First-principles data

r2SCAN shifted to the HSE06 gap gives Lu<sub>2</sub>Sr<sub>3</sub>O<sub>6</sub> [I4/mmm, No. 139] a refractive index extrapolated to infinite wavelength of 1.87, an ε<sub>inf</sub> of 3.51, a refractive index n (λ = 589 nm) of 1.91, a long-wavelength birefringence of 0.056, a birefringence at 589 nm of 0.061 and an Abbe number of 38.
r2SCAN+rVV10 shifted to the HSE06 gap predicts that YTlLi<sub>2</sub>Br<sub>6</sub> [R3, No. 146] has a refractive index extrapolated to infinite wavelength of 1.93, an ε<sub>inf</sub> of 3.72, a refractive index n (λ = 589 nm) of 1.98, a long-wavelength birefringence of 0.026, a birefringence at 589 nm of 0.028 and an Abbe number of 24.